Simulation summary

When a (100) slab of UGeTe (I4/mmm, no. 139) (6.1 Å thick) is calculated with LDA, the work function is 4.07 eV.
We ran GGA-PBEsol on a (110) slab of Mg4Sc5Ni (P4/mmm, no. 123) (9.0 Å thick) and found that its work function is 3.46 eV.
When a (11-20) slab of LaYZn2In2 (P-3m1, no. 164) (7.0 Å thick) is calculated with vdW-DF3-opt2, the work function is 3.99 eV.
We ran r2SCAN+D3(BJ) on a (110) slab of Sc5Rh4Sn (P4/mmm, no. 123) (8.9 Å thick) and found that its work function is 3.89 eV.
When a (110) slab of Hf5NbFe4 (P4/mmm, no. 123) (8.8 Å thick) is calculated with TM, the work function is 4.32 eV.
We ran HSE03 on a (10-10) film of CoPt (about 9 Å thick, with Ni for the outermost Pt) and found that its work function is 4.85 eV.
When a (001) slab of Pd8AuZn2 (C2/m, no. 12) (17.8 Å thick) is calculated with r2SCAN+SOC, the work function is 4.64 eV.
We ran HSE on a (001) slab of SrNi4P2 (P4_2/mnm, no. 136) (7.0 Å thick) and found that its work function is 3.45 eV.
When a sheet of YGaI (P-3m1) (2 layers) is calculated with LDA, the work function is 4.39 eV.
When a (100) slab of ScZr2In3 (Cmmm, no. 65) (6.6 Å thick) is calculated with HSE, the work function is 3.84 eV.
When a (10-10) slab of Zr2In (P6_3/mmc, no. 194) (8.7 Å thick) is calculated with HSE, the work function is 3.83 eV.
When a (001) slab of BaPtGa (P2_13, no. 198) (13.6 Å thick) is calculated with AM05, the work function is 2.27 eV.
When a (10-10) slab of CaTaN2 (R-3m, no. 166) (4.5 Å thick) is calculated with TASK, the work function is 2.30 eV.
When the (010) surface of Mn3Fe2Co (Cmm2) (3.9 Å film) is calculated with HSE12 (remark: doubtful), the work function is 4.41 eV.
When a (101) slab of HfTi2Al4 (I4/mmm, no. 139) (16.6 Å thick) is calculated with r2SCAN+SOC, the work function is 4.48 eV.
We ran optB86b-vdW on the (10-10) surface of BaMo3Se3 (P63/m) (7.7 Å film) and found that its work function is 2.78 eV.
When a (10-10) film of Sc3Ga (about 11 Å thick, with Mg for the outermost Sc) is calculated with r²SCAN, the work function is 3.45 eV.
When a (110) slab of Zr5RuCo4 (P4/mmm, no. 123) (9.0 Å thick) is calculated with HSE (remark: doubtful), the work function is 4.00 eV.
When a (100) slab of AuAsTe (C2/m, no. 12) (22.9 Å thick) is calculated with r²SCAN, the work function is 4.46 eV.
When a (100) slab of LaTaGe (P4/nmm, no. 129) (10.1 Å thick) is calculated with HSE, the work function is 3.26 eV.
We ran r²SCAN on a (10-11) slab of Cu2Sb3 (R-3c, no. 167) (5.6 Å thick) and found that its work function is 4.62 eV.
We ran LDA on the (010) surface of InBi (Pmmn) (16.9 Å film) and found that its work function is 4.11 eV.
When the (100) surface of Ba2As (I4/mmm) (7.4 Å film) is calculated with optB88-vdW, the work function is 2.74 eV.
When a sheet of VPtSe3Te (Pm) (2 layers) is calculated with TM (remark: doubtful), the work function is 5.16 eV.
We ran GGA-PBEsol on a (100) slab of Ti2Au3 (P4/nmm, no. 129) (8.4 Å thick) and found that its work function is 4.19 eV.
We ran GGA-PBEsol on a (010) slab of ordered Zr0.6Ti0.4N (Immm, no. 71) (4.4 Å thick) and found that its work function is 2.73 eV.
We ran HSE on a (100) slab of CaZnAl (Imm2, no. 44) (9.0 Å thick) and found that its work function is 3.68 eV.
We ran r²SCAN on the (10-10) surface of SnTe (P63/mmc) (11.2 Å film) (remark: doubtful: this method may have relaxed the cell to another structure than the given one) and found that its work function is 4.39 eV. Experimentally, SnTe (Fm-3m) has a work function of 5.1 eV (8e+20 carriers per cm³, p-type, from Al-Al2O3-SnTe junction, tunnelling).
When a (100) film of In2Te (about 9 Å thick, with Tl for the outermost In) is calculated with HSEsol, the work function is 3.70 eV.
When the (110) surface of Ni3ZnAl2 (P4/mmm) (4.1 Å film) is calculated with r²SCAN, the work function is 4.69 eV.
When a (010) slab of Ti5Ge (Cmmm, no. 65) (12.7 Å thick) is calculated with GGA-PBEsol, the work function is 4.62 eV.
We ran r²SCAN on the (110) surface of VIr3In2 (P4/mmm) (4.1 Å film) and found that its work function is 4.51 eV.